* bismuth tribromide [C2/m, #12]: r2SCAN+rVV10 Bi root mean square displacement (1D RMSD) at 0 K 0.041 Å, Br root mean square displacement (1D RMSD) at 0 K 0.057 Å
* K2TlBr3 [Immm, #71]: r2SCAN+rVV10 K root mean square displacement (1D RMSD) at 0 K 0.067 Å, Tl root mean square displacement (1D RMSD) at 0 K 0.048 Å, Br root mean square displacement (1D RMSD) at 0 K 0.058 Å
* orthorhombic copper germanium selenide [Imm2, #44]: r2SCAN meta-GGA Cu root mean square displacement (1D RMSD) at 0 K 0.053 Å, Ge root mean square displacement (1D RMSD) at 0 K 0.042 Å, Se root mean square displacement (1D RMSD) at 0 K 0.043 Å
* disodium hexatitanate [C2/m, #12]: r2SCAN meta-GGA Na root mean square displacement (1D RMSD) at 0 K 0.090 Å, Ti root mean square displacement (1D RMSD) at 0 K 0.039 Å, O root mean square displacement (1D RMSD) at 0 K 0.058 Å